{"formula": "Ga(OH)2(H2O)-SbH2 dissolved in water", "case": "before any attack on the bond shown by the dash", "xc": "B3LYP-D4/C-PCM", "length of the Ga–Sb bond to the leaving group [angstrom]": 2.626}
{"formula": "the second intermediate in the aqueous cleavage of the Ga-Sb bond of GaCl2(H2O)-SbH2 (a cluster model of GaSb) by HCl", "case": "3 further explicit waters, etchant at 1 mol/L, its parts already together, a path on which the metal first binds the new group; at this point: with the bond whole and a new group other than water on the metal", "xc": "B3LYP-D4/C-PCM", "length of the Ga–Sb bond to the leaving group [angstrom]": 2.655}